Computed values

We ran r2SCAN+rVV10 with HSE06 band edges on a phosphorus-for-nitrogen substitution (P_N) in monoclinic C₆H₅Cu₂N₅ (space group P2₁/c) (4e (0.36, 0.67, 0.88), μi from equilibrium with the host's decomposition phases) and found that its formation energy with Fermi level in mid gap is 1.94 eV.
When a dysprosium-for-hafnium substitution (Dy_Hf) in orthorhombic Hf₂N₂S (space group Immm) (in the growth limit that most favours this defect) is calculated with r2SCAN with HSE06 band edges, the formation energy with Fermi level at valence band top (charge 0) is 2.32 eV and the formation energy with Fermi level at valence band top (charge -1) is 2.34 eV.
We ran r2SCAN on the vacancy-hydrogen pair (V_Sc–Hᵢ) in bixbyite Sc₂O₃ (remark: the host may rearrange around v_Sc–H_i(+2); the host may rearrange around v_Sc–H_i(+1)) and found that its transition level above valence band (+2/+1) is -0.03 eV.
We ran r2SCAN on a cubic C(110) slab (space group Fd3̄m) (terminated by half a plane of C over C) and found that its surface energy is 4.90 J/m2. Experiment gives C (diamond, Fd-3m) a surface energy of 5 J/m² (freshly cleaved, rounded value).
When a triclinic C₆H₄AgN₅(122) slab (space group P1̄) (terminated by AgCN₅H₃ over C₅H) is calculated with r2SCAN+rVV10, the tensile surface stress averaged over directions is 0.1 N/m.
When the (111) surface of In4SbAs3 (space group P-43m) (ending in half a plane of In over In) is calculated with r2SCAN+rVV10, the work function is 4.68 eV.
When Zr on Hf's site next to interstitial Cu in monoclinic HfO2 (space group P21/c) is calculated with HSE06, the transition level above valence band (+3/+2) is 0.63 eV, the transition level below conduction band (+3/+2) is 5.05 eV, the transition level above valence band (+2/+1) is 2.41 eV, the transition level below conduction band (+2/+1) is 3.27 eV, the transition level above valence band (+1/-1) is 4.76 eV and the transition level below conduction band (+1/-1) is 0.92 eV.
When a monoclinic C₂H₅AgN₂O₅(100) slab (space group P2₁/c) (terminated by H (out of CH₂) over H, H, C, N, O, CH (out of CH₂) and H, from the bulk band edges) is calculated with HSE06, the ionization potential is 5.54 eV.
When a random solid solution of (BiₓRu₁₋ₓ)₂Te₃ (x = 0.875) (space group R3̄m) is calculated with r2SCAN+rVV10, the formation energy is -0.21 eV/atom.
When a tetragonal Sc₅RuGa₄(001) slab (space group P4/mmm) (terminated by Ga over Sc, Ga, Sc, Ga and Sc) is calculated with r2SCAN, the work function is 4.07 eV.
We ran r2SCAN with HSE06 band edges on a lithium-for-zinc substitution (Li_Zn) in tetragonal Zn₂OS (space group I4̄2d) (remark: further charges may be stable) and found that its unpaired electrons (charge 0) is 1 and its unpaired electrons (charge -1) is 0.00.
We ran r2SCAN with HSE06 band edges on O on P's site in Na3BP2 (space group P21/c) (site 4e at 0.0 0.72 0.36, in the growth that favours it most) and found that its formation energy with Fermi level at valence band top (charge +1) is -0.53 eV and its formation energy with Fermi level at valence band top (charge -1) is 3.64 eV.
We ran r2SCAN+rVV10 on the (130) surface of Bi3GaS6 (space group Cmc21) (ending in S over BiS, from the bulk band edges) and found that its ionization potential is 5.90 eV.
When migration of the nitrogen interstitial in orthorhombic YF₃ (-3 charge state) is calculated with r2SCAN (remark: r2SCAN's barrier changed by +0.31 eV from the smaller supercell to the larger, so it may not be converged in the cell's size), the migration barrier (along [0 0 1]) is 1.58 eV, the upper bound on the migration barrier (within the (1 0 0) plane) is 1.77 eV and the upper bound on the migration barrier (in all three dimensions) is 2.09 eV.
When an antimony-for-germanium substitution (Sb_Ge) in low-temperature Ru₂Ge₃ (8d (0.07, 0.22, 0.96), at the defect's most favourable chemical potentials) is calculated with r2SCAN with HSE06 band edges, the formation energy with Fermi level at valence band top (charge +1) is 0.29 eV and the formation energy with Fermi level at valence band top (charge 0) is 1.16 eV.
We ran r2SCAN+rVV10 on a monoclinic Ag₂Al₂Te₃S(110) slab (space group C2) (terminated by Ag over Te, from the bulk band edges) and found that its ionization potential is 5.40 eV.